Task: estimate the rMS-RPBEl result for orthorhombic BrI$_{2}$La (Cmcm, #63) (remark: doubtful: it includes the strain energy of another functional's geometry).
Answer: enthalpy of formation -1.70 eV atom⁻¹

Task: estimate the optB86b-vdW result for Cr3W3Pt2 (R32) (remark: doubtful: it includes the strain energy of another functional's geometry).
Answer: enthalpy of formation -0.01 eV atom⁻¹

Task: estimate the PET-OMat-S (machine-learned potential) result for Al5P3Sb2 (Imm2).
Answer: enthalpy of formation -0.39 eV atom⁻¹

Task: estimate the r2SCAN result for tetragonal Co$_{5}$Ga$_{4}$Ge (P4/mmm, #123) (remark: doubtful).
Answer: enthalpy of formation -0.14 eV atom⁻¹